compound	space group	theory	solid's zero-point energy above the free molecule's [kJ/mol]	entropy of sublimation at 150 K and 1 bar [J/(K mol)]
POCl2F	Pnma	r2SCAN+rVV10	2	176